1. CsZnBr3 (C2/m), (001) slab, 11.6 Å thick: DFT-r2SCAN calculated bandgap energy 4.61 eV
2. Be2Zn2STe3 (P-4m2), In substituting for Be, 1 in 8: DFT-PBEsol (remark: doubtful) cell spin magnetic moment 0.090 μB, maximum local spin moment 0.016 μB
3. CaMg5La2 (I4/mmm), (100) surface, 12.4 Å film: HSE12 work function 3.05 eV
4. In4Al2N5P (P3m1), carbon on the nitrogen site (site 5 of 5), 1/15 substitution: DFT (LDA) (remark: doubtful: it includes the strain energy of another functional's geometry) substitution energy 3.01 eV
5. WAs (Cmcm): DFT-r2SCAN E_form 0.18 eV per atom
6. Ca2ZnGa3Al4 (P-4m2): vdW-DF2 mean density of states in a window of roughly ±0.4 eV centred on E_F 0.260 states/eV per atom
7. PuCl3 (P6_3/m), (0001) slab, 4.2 Å thick: DFT-PBEsol (remark: doubtful) work function 5.39 eV
8. Mg3Y3Au2Al (P-62m), neutral Al-on-Au antisite, 27-atom cell, from the pure elements: WC (remark: doubtful: it includes the strain energy of another functional's geometry) E_f 1.13 eV